Simulation summary

Compound	System	Method	Remark	ΔE of reaction with adsorbates at infinite separation [eV]
SiH4* → SiH3* + H* on the Si/Ti-terminated C54-TiSi2(131) surface (lattice parameters a < b < c)	-	RPBE//rev-vdW-DF2	not checked against measurements	-0.57
Al(C2H5)F* → AlF* + C2H5* step on Al-terminated D0₂₃ ZrAl3(110)	-	optB88-vdW//rev-vdW-DF2	this method puts whole depositions too far uphill	0.57
the reaction Si3H8* → SiH3SiH2SiH2* + H* on Co/Si-terminated CoSi(100) precovered with 13.7 Si per nm²	1.17 nm² cell	optB88-vdW//rev-vdW-DF2	not checked against measurements	-1.06
SiH3CH3(ads) → SiH2CH3(ads) + H(ads) on NbSi2(10-12) (Si termination, Si precoverage 13.7 nm⁻²)	surface cell area 1.53 nm²	rev-vdW-DF2	not checked against measurements; the layer has a lower arrangement that the search missed	-0.82